Calculated properties

## Al1 Cs1 F6 Rb2 [F-43m, #216]
r²SCAN results
density: 4.12 g/cm³
energy above competing phases: 9 meV/atom
cohesive energy: 4.53 eV/atom

## Y3Ge5 [P-62m]
linear response in PBEsol results
electron-phonon coupling λ: 0.60